DFT results

formula  space group  system  method  result
AuCu3-type ScGa3  -  in the ScAl3 lattice  SevenNet-l3i5 (machine-learned potential)  VRH shear modulus G 19.86 GPa; Hill-averaged Young's modulus 54.33 GPa; elastic stiffness c11 97.10 GPa; elastic stiffness c12 54.23 GPa; elastic stiffness c44 18.87 GPa; Poisson's ratio (Hill) 0.368
MgSO4  Cmcm  -0.5% biaxial strain in the (001) plane  DFT-r2SCAN  hole conductivity effective mass (directional harmonic mean) 2.085 m₀; strain energy per atom 0.507 meV per atom; average in-plane stress (σxx + σyy)/2 (tensile > 0) -1.083 GPa